DFT results

1. monoclinic ZnCu2SiS2Te2 [C2, No. 5], +1.5% isotropic strain within the (001) plane: HSE06 hybrid DFT volume 22.6 Å³/atom
2. tetragonal IrB [P4/nmm, No. 129]: optB88-vdW density of states within about 0.2 eV of the Fermi level 0.333 states/eV per atom, mean Fermi velocity 5.185 10⁵ m/s
3. CdCu6In [P-6m2]: r2SCAN meta-GGA resistivity from phonons at 300 K (in the basal plane) 6.590 μΩ cm, resistivity from phonons at 300 K (along c) 4.327 μΩ cm, electron-phonon coupling constant λ 0.294, electrons' mean free path at 300 K 17.94 nm
4. orthorhombic GaSc4As5 [Imm2, No. 44], at the lattice parameters of In4GaAs5: r2SCAN meta-GGA calculated band gap 1.61 eV
5. monoclinic GaTl3Sr2P4 [Cm, No. 8]: PET-MAD-S 1.6 (machine-learned potential) formation energy -0.56 eV/atom
6. triclinic In2HgMgF10 [P-1, No. 2]: DFT-LDA mean electron effective mass 0.49 m_e
7. tetragonal SnRh2Mn [I4/mmm, No. 139]: SevenNet-0 (machine-learned potential) elastic Debye temperature 223.5 K
8. ZnSiO3 [R3c]: r2SCAN+D3(BJ)-ATM calculated band gap 4.64 eV